## Pt$_{2}$Ag$_{4}$Au$_{3}$ (C2/m)
r2SCAN results
mean atomic volume: 17 Å³ per atom

## Sr3SbN (P63/mmc)
r2SCAN+rVV10 results
E$_{form}$: -1.1 eV per atom

## Nb2Mn3Pt4 (C2/m)
r2SCAN results
net magnetization: 0.0 Bohr magnetons per atom

## Nb$_{3}$V (Fm$\bar{3}$m)
r2SCAN results
Re ε$_{r}$ at 633 nm wavelength: -1.4
absorptive part ε$_{2}$ of the complex permittivity for 633 nm light: 24

## NaU(SO4)2·H2O (P3221)
r2SCAN+U results
electron occupation of the 3p subshell per sulfur atom: 1.2
sulfur 3p band centre (filled states only, valence band top at zero): -9.64 eV
electron occupation of the 2p subshell per oxygen atom: 4.7
oxygen 2p band centre (filled states only, valence band top at zero): -6.27 eV

## double perovskite Ca$_{2}$FeReO$_{6}$
HSE06 results
calculated minimum direct band gap: 1.02 eV
lab value: band gap 0.05 eV (monoclinic double perovskite, approximate, below 150 K, photoelectron spectroscopy)

## MnPd9Ga2 (P4/mmm)
r2SCAN results
g(E$_{F}$): 0.74 per eV per atom

## AsSeS (C2/m)
r2SCAN+rVV10 results
B$_{0}$: 30 GPa